Simulation summary

Pd2SrP4, (100) film, thickness ≈ 10 Å, indices referred to the ordered cell, As substituted for the outermost P / BEEF-vdW (remark: doubtful) / E_vac − E_F: 4.46 eV
Zn2Hg2OF6 (space group Fd-3m), V_Zn^{0} defect, 44 atoms per supercell / r²SCAN (remark: doubtful: the moment doesn't fit the electron count, so bands are partly filled on this k-mesh) / net spin magnetic moment per cell: 1.778 Bohr magnetons / largest atomic spin magnetic moment: 0.359 Bohr magnetons
Al4Pt3MnY2 (space group P-4m2), V_Pt^{0} defect (5-fold site), 30 atoms per supercell / GGA-PBEsol (remark: doubtful: it relaxed to a cell whose proportions differ from the given one's by over 8%) / density of electronic states g(E) within roughly 0.4 eV on either side of the Fermi level: 0.627 states/eV per atom / electron spin polarization in an energy window around E_F: -12.26 % / net spin magnetic moment per cell: 7.518 Bohr magnetons / largest atomic spin magnetic moment: 2.804 Bohr magnetons
rubidium tetrabromoaurate (001) (space group P2_1/c), 13.1 Å slab / GGA-PBEsol / CBM depth below vacuum: 5.20 eV
AlGeO3 (space group P-31m) / GGA-PBEsol / bulk modulus K: 136 GPa
ordered GeS0.25Te0.75 (space group Cm), O_i^{0} defect, 32 atoms per supercell / HSE / displacement d_max of the most displaced host atom: 0.617 Å
ordered Mn2Ga0.5Al2.5 (100) (space group C2/m), 5.9 Å slab / GGA-PBEsol / density of electronic states g(E) within roughly 0.2 eV on either side of the Fermi level: 0.970 states/eV per atom / electron spin polarization in an energy window around E_F: -25.23 % / largest atomic spin magnetic moment: 3.031 Bohr magnetons
NbTaAl2O8 (space group C2), Ta_Al^{0} defect (site 2 of 2), 24-atom supercell, referenced to the pure elements / AM05 (remark: doubtful: it includes the strain energy of another functional's geometry) / formation enthalpy: 2.70 eV
SnHfS2Te2 (space group P2/m), sheet, 2L / r2SCAN+D3(BJ) / cleavage energy E_cl: 0.31 J/m2
Nb3AsTe3 (space group P6_3/m), Se_Te defect, 1-in-18 replacement / HSE / substitution energy E_sub: -0.64 eV
CuPd2Hf (100) (space group I4/mmm), 3.9 Å slab / GGA-PBEsol / surface energy σ: 2.18 J/m2
Hf6N5 (110) (space group C2/m), 13.7 Å slab / AM05 (remark: doubtful: it includes the strain energy of another functional's geometry) / surface energy σ: 2.63 J/m2
PdAuAl4, (101) film, about 14 Å thick ({111} on the underlying cubic axes), with Ga for the outermost Al / GGA-PBEsol / E_vac − E_F: 4.48 eV
tetragonal zinc orthotitanate, Mo_Ti defect, 1-in-4 replacement / GGA-PBEsol / net spin magnetic moment per cell: 1.998 Bohr magnetons
Ti3GaO (space group Cmcm), (110) surface, 11.8 Å film / HSE / E_vac − E_F: 3.49 eV
PdFeP (space group P4/nmm) / rev-vdW-DF2 / density of electronic states g(E) within roughly 0.4 eV on either side of the Fermi level: 0.966 states/eV per atom
Y3AuZn2 (space group P-3m1), Cd substituting for Au, 1 in 6 / GGA-PBEsol / substitution energy E_sub: 1.08 eV
benitoite-type BaSi4O9, B_Si defect (6-fold site), 1-in-8 replacement / DD-RSH-CAM (remark: doubtful) / computed largest eigenvalue gap in the neighborhood of the Fermi level: 5.449 eV
Al3InZn2O8 (space group R-3m), Al_Zn^{0} defect, 28-atom supercell, referenced to the pure elements / r²SCAN / formation enthalpy: -0.74 eV
Pd2ZrSi2 (010) (space group Cmc2_1), 22.4 Å slab / rev-vdW-DF2 (remark: doubtful: it includes the strain energy of another functional's geometry) / surface energy σ: 2.09 J/m2
BiTa4S7 (space group Cm), middle impurity pair / r2SCAN+D3(BJ) / shortest Bi–Bi distance: 4.710 Å
Mg2Pd3As2 (space group C2/m), neutral As-on-Mg antisite, 28-atom cell / r²SCAN / average outward breathing displacement of the defect's nearest neighbours: 0.038 Å / displacement d_max of the most displaced host atom: 0.169 Å
SrTeH2F4 (space group P-1) / r²SCAN (remark: doubtful) / m_h* (harmonic average over directions): 0.588 m₀
Co3GaC (space group Pm-3m) / SOGGA / density of electronic states g(E) within roughly 0.4 eV on either side of the Fermi level: 0.788 states/eV per atom
Ta4Zr3C7 (space group C2/m), Ti_Zr defect (site 1 of 2), 1-in-9 replacement / GGA-PBEsol / density of electronic states g(E) within roughly 0.4 eV on either side of the Fermi level: 0.276 states/eV per atom
Ni4TaZr (space group F-43m) / r²SCAN / density of electronic states g(E) within roughly 0.4 eV on either side of the Fermi level: 1.143 states/eV per atom
YZr2N3 (space group P-3m1) / r2SCAN+SOC / formation enthalpy: -1.97 eV/atom
Zn9Au2Ca3 (space group C2/m), V_Zn^{0} defect (9-fold site), 28-atom supercell, referenced to the pure elements / r2SCAN+SOC (remark: doubtful: it includes the strain energy of another functional's geometry) / formation enthalpy: 0.78 eV
Sn2PtSc6 (space group P31m), Ga_Sn defect, 1-in-12 replacement / r²SCAN / substitution energy E_sub: 0.42 eV
RhNb (101) (space group P4/mmm), 11.4 Å slab / HSE (remark: doubtful: the cells may differ in a second way, such as a distortion that only some of them made, so their differences needn't come from the stated change) / E_vac − E_F: 4.32 eV
Sc6Se5S (010) (space group C2/m), 5.7 Å slab / r2SCAN+D3(BJ) / density of electronic states g(E) within roughly 0.2 eV on either side of the Fermi level: 0.580 states/eV per atom
orthorhombic MgGeN2 (space group Pna21), Ru substituting for Ge, 1 in 8 / GGA-PBEsol / substitution energy E_sub: 3.65 eV